C5P4 in R3c, at 0.5 GPa by HSE06+D3(BJ) (remark: without LO-TO splitting) => ω_max(Γ) 1604 cm-1
HfTiSi in P-62m by PET-OMat-S (machine-learned potential) => E_f -0.72 eV atom⁻¹